First-principles data

DFT-PBE run on TaVC2 [R-3m] finished: formation enthalpy = -0.54 eV atom⁻¹
B3LYP run on Cs2CuBiBr6 [Fm-3m] finished: calculated bandgap energy = 1.96 eV
DFT (LDA) run on molybdenum disulfide, freestanding sheet, +1.5% in-plane biaxial strain finished: E_vac − E_CBM = 4.57 eV
DFT (LDA) run on ZrSi4CGe4 [R3m, no. 160] finished: V/N = 19.1 Å³ per atom
DFT (r2SCAN) run on hafnium oxide [C2/m, no. 12], under biaxial strain of +1.6% in the (100) plane, other dimensions fixed finished: avg. NN distance r_NN = 2.004 Å, minimum distance from O to its nearest neighbors = 1.923 Å, maximum first-shell O–neighbour separation r_max = 2.257 Å
PBE+U run on GdRb3O3 [I-43m, no. 217] finished: a = 11.45 Å
DFT (LDA) run on VSi [Fm-3m, no. 225] (remark: without LO-TO splitting) finished: highest phonon wavenumber at q = 0 (without LO–TO splitting) = 424 cm-1
DFT-PBEsol run on In2S3 [Cc] finished: m_e* = 0.19 m_e
DFT-PBE run on NbZrN2 [P-6m2] finished: V/N = 11.5 Å³ per atom
PW91 run on Mo2VCsO8 [P-3m1, no. 164], 8 GPa finished: magnetization M = 0.17 μB per atom
PET-OMat-S (machine-learned potential) run on AlGa3N2P2 [P3m1, no. 156] finished: frequency of the lowest Γ-point optical mode (negative values denote imaginary frequencies) = 62.32 cm-1
DFT (LDA) run on Pt2STe, sheet, +1% uniaxial strain along a shortest lattice vector, other dimensions held finished: calculated bandgap energy = 0.00 eV
DFT (r2SCAN) run on A15 triniobium aluminide, biaxially strained by -1% in the (110) plane finished: V/N = 17.3 Å³ per atom
DFT-PBEsol run on Mg3HgS3Te [Cm, no. 8] finished: m_e* = 0.17 m_e
DFT-PBE run on magnesium aluminate [R3m, no. 160] finished: m_e* = 0.37 m_e
DFT-PBE run on zinc silicon nitride [P2_1/c, no. 14], under biaxial strain of -1.5% in the (001) plane, other dimensions fixed finished: calculated bandgap energy = 3.17 eV